Calculated properties

aluminum nitride (P6₃mc), ordered alloy with Y substituting for 1 of 4 Al atoms, WZ structure, P3m1 Al₃YN₄ cell, charge state q = 0, Y substituted on whole (0001) planes, tension ∥ [0001], other σij = 0
functional: r2SCAN meta-GGA
remark: the cell distorts with no load, and only one orientation of that was followed; a plane has slipped, so the cell is no longer wurtzite
length of the most stretched Al–N bond at 12.5% tensile strain: 2.056 Å
length of the most stretched Al–N bond at 13.8% tensile strain: 2.083 Å
length of the most stretched Al–N bond at 15% tensile strain: 2.108 Å
length of the most stretched Al–N bond at 16.2% tensile strain: 2.131 Å
length of the most stretched Al–N bond at 17.5% tensile strain: 2.137 Å